Q: What does r²SCAN give for Sc4OsCl4 (space group C2/c) (at 300 K)?
A: The κ_lat (a axis) is 1.8 W/(m·K), the κph ∥ b is 1.8 W/(m·K) and the lattice thermal conductivity along the c axis is 4.7 W/(m·K).

Q: What does r2SCAN+U give for MnSO4 (space group Cmcm) (at 600 K)?
A: The lattice thermal conductivity is 2.1 W/(m·K), the phonon thermal conductivity of the isotopically pure crystal is 2.1 W/(m·K), the κ_lat (grain size 100 nm) is 1.9 W/(m·K), the phonon thermal diffusivity Dph is 0.71 mm²/s, the isochoric heat capacity Cv is 2.94 MJ/(m³ K) and the heat-capacity-weighted anharmonic linewidth-to-frequency ratio in percent is 6.2.